{"formula": "C7H7BrO4", "sg": "No. 2", "xc": "rVV10", "arithmetic mean of the Voigt and Reuss shear moduli [GPa]": 5.79, "modulus of elasticity (Hill average) [GPa]": 15.40, "VRH Poisson's ratio": 0.329}